At the scalar-relativistic ωB97M-V level, the S–Sn pair (neutral atoms, isolated) (lowest-energy electronic solution found, vs. two non-interacting atoms) (remark: not checked against measurements) shows an interaction energy at a separation of 2 Å of -4.368 eV. According to scalar-relativistic MP2, the S–Te pair (neutral atoms, isolated) (lowest-energy electronic solution found, vs. two non-interacting atoms) (remark: not checked against measurements) has an interaction energy at a separation of 1.6 Å of 8.487 eV, an interaction energy at a separation of 1.8 Å of 0.335 eV, an interaction energy at a separation of 2 Å of -2.772 eV and an interaction energy at a separation of 2.2 Å of -3.544 eV. At the scalar-relativistic MP2 level, the Mg–Cs pair (neutral atoms, isolated) (lowest-energy electronic solution found, vs. two non-interacting atoms) (remark: not checked against measurements) shows an interaction energy at a separation of 0.5 Å of 1247.6 eV, an interaction energy at a separation of 0.6 Å of 745.1 eV, an interaction energy at a separation of 0.7 Å of 460.0 eV, an interaction energy at a separation of 0.8 Å of 287.1 eV, an interaction energy at a separation of 0.9 Å of 185.9 eV and an interaction energy at a separation of 1 Å of 125.9 eV. At the scalar-relativistic LDA level, the N–Ta pair (neutral atoms, isolated) (lowest-energy electronic solution found, vs. two non-interacting atoms) (remark: not checked against measurements; lacks spin-orbit coupling, which matters here) shows an interaction energy at a separation of 0.8 Å of 129.2 eV, an interaction energy at a separation of 0.9 Å of 71.44 eV, an interaction energy at a separation of 1 Å of 38.04 eV, an interaction energy at a separation of 1.1 Å of 18.42 eV, an interaction energy at a separation of 1.2 Å of 6.504 eV and an interaction energy at a separation of 1.3 Å of -0.827 eV. At the scalar-relativistic MP2 level, an isolated pair of neutral H and Pb atoms (lowest electronic state found, relative to the separate atoms) (remark: not checked against measurements) shows an interaction energy at a separation of 0.07 Å of 8793.2 eV, an interaction energy at a separation of 0.1 Å of 5001.1 eV, an interaction energy at a separation of 0.125 Å of 3409.1 eV, an interaction energy at a separation of 0.15 Å of 2427.3 eV, an interaction energy at a separation of 0.2 Å of 1352.0 eV and an interaction energy at a separation of 0.25 Å of 836.7 eV. At the scalar-relativistic r²SCAN level, the Fe–Ga pair (neutral atoms, isolated) (lowest-energy electronic solution found, vs. two non-interacting atoms) (remark: not checked against measurements) shows an interaction energy at a separation of 2 Å of -1.095 eV and an interaction energy at a separation of 2.2 Å of -1.795 eV. According to scalar-relativistic MP2, the Mg–Co pair (neutral atoms, isolated) (lowest-energy electronic solution found, vs. two non-interacting atoms) (remark: not checked against measurements) has an interaction energy at a separation of 1 Å of 52.04 eV, an interaction energy at a separation of 1.2 Å of 19.99 eV, an interaction energy at a separation of 1.6 Å of 4.439 eV, an interaction energy at a separation of 2 Å of 0.258 eV and an interaction energy at a separation of 2.2 Å of -0.392 eV. At the scalar-relativistic ωB97M-V level, the Mg–In pair (neutral atoms, isolated) (lowest-energy electronic solution found, vs. two non-interacting atoms) (remark: not checked against measurements) shows an interaction energy at a separation of 0.5 Å of 1126.9 eV, an interaction energy at a separation of 0.6 Å of 645.6 eV, an interaction energy at a separation of 0.7 Å of 397.6 eV, an interaction energy at a separation of 0.8 Å of 257.4 eV, an interaction energy at a separation of 0.9 Å of 164.9 eV and an interaction energy at a separation of 1 Å of 104.3 eV. According to scalar-relativistic LDA, an isolated pair of neutral K and Nb atoms (lowest electronic state found, relative to the separate atoms) (remark: not checked against measurements) has an interaction energy at a separation of 0.6 Å of 810.5 eV, an interaction energy at a separation of 0.7 Å of 497.3 eV, an interaction energy at a separation of 0.8 Å of 311.7 eV, an interaction energy at a separation of 0.9 Å of 194.1 eV, an interaction energy at a separation of 1 Å of 124.6 eV and an interaction energy at a separation of 1.1 Å of 82.36 eV. At the scalar-relativistic MP2 level, an isolated pair of neutral Co and Sb atoms (lowest electronic state found, relative to the separate atoms) (remark: not checked against measurements; far from CCSD(T), as second order isn't enough) shows an interaction energy at a separation of 1.3 Å of 36.87 eV, an interaction energy at a separation of 1.4 Å of 21.47 eV, an interaction energy at a separation of 1.5 Å of 11.66 eV, an interaction energy at a separation of 1.6 Å of 5.395 eV and an interaction energy at a separation of 1.8 Å of -0.980 eV. At the scalar-relativistic LDA level, the In–Hg pair (neutral atoms, isolated) (lowest-energy electronic solution found, vs. two non-interacting atoms) (remark: not checked against measurements) shows an interaction energy at a separation of 2.6 Å of -0.508 eV and an interaction energy at a separation of 2.8 Å of -0.592 eV. According to scalar-relativistic ωB97M-V, an isolated pair of neutral P and Ta atoms (lowest electronic state found, relative to the separate atoms) (remark: not checked against measurements; lacks spin-orbit coupling, which matters here) has an interaction energy at a separation of 0.9 Å of 192.0 eV, an interaction energy at a separation of 1 Å of 121.2 eV, an interaction energy at a separation of 1.1 Å of 76.41 eV, an interaction energy at a separation of 1.2 Å of 48.49 eV, an interaction energy at a separation of 1.3 Å of 30.92 eV and an interaction energy at a separation of 1.4 Å of 19.04 eV. According to scalar-relativistic MP2, the V–Xe pair (neutral atoms, isolated) (lowest-energy electronic solution found, vs. two non-interacting atoms) (remark: not checked against measurements) has an interaction energy at a separation of 2.6 Å of 0.264 eV, an interaction energy at a separation of 2.8 Å of 0.075 eV and an interaction energy at a separation of 3 Å of 0.005 eV. At the scalar-relativistic r²SCAN level, an isolated pair of neutral V and Lu atoms (lowest electronic state found, relative to the separate atoms) (remark: not checked against measurements) shows an interaction energy at a separation of 0.7 Å of 618.7 eV, an interaction energy at a separation of 0.8 Å of 353.1 eV and an interaction energy at a separation of 0.9 Å of 204.7 eV. At the scalar-relativistic ωB97M-V level, the Xe–Pb pair (neutral atoms, isolated) (lowest-energy electronic solution found, vs. two non-interacting atoms) (remark: not checked against measurements) shows an interaction energy at a separation of 0.4 Å of 9333.3 eV, an interaction energy at a separation of 0.45 Å of 6570.9 eV, an interaction energy at a separation of 0.5 Å of 4788.7 eV, an interaction energy at a separation of 0.6 Å of 2693.4 eV, an interaction energy at a separation of 0.7 Å of 1576.7 eV and an interaction energy at a separation of 0.8 Å of 972.0 eV. At the scalar-relativistic r²SCAN level, an isolated pair of neutral Li and Os atoms (lowest electronic state found, relative to the separate atoms) (remark: not checked against measurements) shows an interaction energy at a separation of 0.125 Å of 9476.8 eV, an interaction energy at a separation of 0.15 Å of 6742.0 eV, an interaction energy at a separation of 0.2 Å of 3719.7 eV, an interaction energy at a separation of 0.25 Å of 2261.3 eV, an interaction energy at a separation of 0.3 Å of 1479.2 eV and an interaction energy at a separation of 0.35 Å of 1011.7 eV. According to scalar-relativistic MP2, an isolated pair of neutral Zn and Hf atoms (lowest electronic state found, relative to the separate atoms) (remark: not checked against measurements) has an interaction energy at a separation of 0.9 Å of 250.5 eV. According to scalar-relativistic ωB97M-V, the Ag–Cd pair (neutral atoms, isolated) (lowest-energy electronic solution found, vs. two non-interacting atoms) (remark: not checked against measurements) has an interaction energy at a separation of 1.4 Å of 48.16 eV, an interaction energy at a separation of 1.5 Å of 31.19 eV, an interaction energy at a separation of 1.6 Å of 20.09 eV, an interaction energy at a separation of 1.8 Å of 8.084 eV, an interaction energy at a separation of 2 Å of 2.939 eV and an interaction energy at a separation of 2.2 Å of 0.769 eV. According to scalar-relativistic LDA, the As–Cd pair (neutral atoms, isolated) (lowest-energy electronic solution found, vs. two non-interacting atoms) (remark: not checked against measurements) has an interaction energy at a separation of 0.7 Å of 749.4 eV, an interaction energy at a separation of 0.8 Å of 462.3 eV, an interaction energy at a separation of 0.9 Å of 286.2 eV, an interaction energy at a separation of 1 Å of 176.1 eV, an interaction energy at a separation of 1.1 Å of 109.2 eV and an interaction energy at a separation of 1.2 Å of 68.51 eV. According to scalar-relativistic Hartree-Fock, the K–Pd pair (neutral atoms, isolated) (lowest-energy electronic solution found, vs. two non-interacting atoms) (remark: not checked against measurements) has an interaction energy at a separation of 1.2 Å of 50.77 eV, an interaction energy at a separation of 1.3 Å of 33.40 eV, an interaction energy at a separation of 1.4 Å of 21.93 eV, an interaction energy at a separation of 1.5 Å of 14.39 eV, an interaction energy at a separation of 1.6 Å of 9.470 eV and an interaction energy at a separation of 1.8 Å of 4.241 eV. At the scalar-relativistic ωB97M-V level, the Mn–Pt pair (neutral atoms, isolated) (lowest-energy electronic solution found, vs. two non-interacting atoms) (remark: not checked against measurements) shows an interaction energy at a separation of 0.7 Å of 727.1 eV, an interaction energy at a separation of 0.8 Å of 413.1 eV and an interaction energy at a separation of 0.9 Å of 243.1 eV. At the scalar-relativistic MP2 level, an isolated pair of neutral Al and Y atoms (lowest electronic state found, relative to the separate atoms) (remark: not checked against measurements) shows an interaction energy at a separation of 2 Å of 2.103 eV and an interaction energy at a separation of 2.2 Å of 0.608 eV. According to scalar-relativistic PBE0, the K–La pair (neutral atoms, isolated) (lowest-energy electronic solution found, vs. two non-interacting atoms) (remark: not checked against measurements) has an interaction energy at a separation of 1.2 Å of 84.50 eV, an interaction energy at a separation of 1.3 Å of 59.63 eV, an interaction energy at a separation of 1.4 Å of 42.52 eV, an interaction energy at a separation of 1.5 Å of 30.63 eV, an interaction energy at a separation of 1.6 Å of 22.11 eV and an interaction energy at a separation of 1.8 Å of 11.59 eV. At the scalar-relativistic ωB97M-V level, the Cd–Cs pair (neutral atoms, isolated) (lowest-energy electronic solution found, vs. two non-interacting atoms) (remark: not checked against measurements) shows an interaction energy at a separation of 2.4 Å of 2.839 eV, an interaction energy at a separation of 2.6 Å of 1.711 eV, an interaction energy at a separation of 2.8 Å of 1.065 eV, an interaction energy at a separation of 3 Å of 0.655 eV, an interaction energy at a separation of 3.25 Å of 0.283 eV and an interaction energy at a separation of 3.5 Å of 0.084 eV. According to scalar-relativistic ωB97M-V, an isolated pair of neutral F and Br atoms (lowest electronic state found, relative to the separate atoms) (remark: not checked against measurements) has an interaction energy at a separation of 0.45 Å of 878.9 eV, an interaction energy at a separation of 0.5 Å of 650.8 eV, an interaction energy at a separation of 0.6 Å of 378.0 eV, an interaction energy at a separation of 0.7 Å of 223.9 eV, an interaction energy at a separation of 0.8 Å of 129.6 eV and an interaction energy at a separation of 0.9 Å of 73.55 eV. According to scalar-relativistic CCSD(T), an isolated pair of neutral Co and Ge atoms (lowest electronic state found, relative to the separate atoms) (remark: not checked against measurements; less sure, as one determinant describes the pair poorly) has an interaction energy at a separation of 1 Å of 96.65 eV, an interaction energy at a separation of 1.8 Å of -0.442 eV and an interaction energy at a separation of 2 Å of -1.684 eV. At the scalar-relativistic ωB97M-V level, the Tl–Pb pair (neutral atoms, isolated) (lowest-energy electronic solution found, vs. two non-interacting atoms) (remark: not checked against measurements) shows an interaction energy at a separation of 0.45 Å of 8525.6 eV, an interaction energy at a separation of 0.5 Å of 5975.8 eV, an interaction energy at a separation of 0.6 Å of 3200.9 eV, an interaction energy at a separation of 0.7 Å of 1841.2 eV, an interaction energy at a separation of 0.8 Å of 1100.0 eV and an interaction energy at a separation of 0.9 Å of 679.0 eV. According to scalar-relativistic PBE0, the H–Hg pair (neutral atoms, isolated) (lowest-energy electronic solution found, vs. two non-interacting atoms) (remark: not checked against measurements) has an interaction energy at a separation of 0.3 Å of 538.5 eV, an interaction energy at a separation of 0.35 Å of 372.7 eV, an interaction energy at a separation of 0.4 Å of 264.6 eV, an interaction energy at a separation of 0.45 Å of 191.1 eV, an interaction energy at a separation of 0.5 Å of 140.0 eV and an interaction energy at a separation of 0.6 Å of 78.01 eV. According to scalar-relativistic ωB97M-V, the S–Cl pair (neutral atoms, isolated) (lowest-energy electronic solution found, vs. two non-interacting atoms) (remark: not checked against measurements) has an interaction energy at a separation of 0.45 Å of 905.3 eV, an interaction energy at a separation of 0.5 Å of 674.5 eV, an interaction energy at a separation of 0.6 Å of 403.4 eV, an interaction energy at a separation of 0.7 Å of 260.9 eV, an interaction energy at a separation of 0.8 Å of 175.9 eV and an interaction energy at a separation of 0.9 Å of 117.4 eV. At the scalar-relativistic MP2 level, an isolated pair of neutral Ir and Tl atoms (lowest electronic state found, relative to the separate atoms) (remark: not checked against measurements; lacks spin-orbit coupling, which matters here; less sure, as one determinant describes the pair poorly) shows an interaction energy at a separation of 1.8 Å of 7.944 eV and an interaction energy at a separation of 2.2 Å of -0.934 eV. At the scalar-relativistic Hartree-Fock level, the Fe–Sb pair (neutral atoms, isolated) (lowest-energy electronic solution found, vs. two non-interacting atoms) (remark: not checked against measurements) shows an interaction energy at a separation of 0.7 Å of 641.0 eV, an interaction energy at a separation of 0.8 Å of 399.3 eV, an interaction energy at a separation of 0.9 Å of 259.2 eV, an interaction energy at a separation of 1 Å of 170.3 eV, an interaction energy at a separation of 1.1 Å of 111.7 eV and an interaction energy at a separation of 1.2 Å of 73.94 eV. According to scalar-relativistic MP2, an isolated pair of neutral Ca and As atoms (lowest electronic state found, relative to the separate atoms) (remark: not checked against measurements) has an interaction energy at a separation of 0.5 Å of 1212.8 eV, an interaction energy at a separation of 0.6 Å of 668.1 eV, an interaction energy at a separation of 0.7 Å of 404.6 eV, an interaction energy at a separation of 0.8 Å of 261.6 eV, an interaction energy at a separation of 0.9 Å of 172.8 eV and an interaction energy at a separation of 1 Å of 114.4 eV.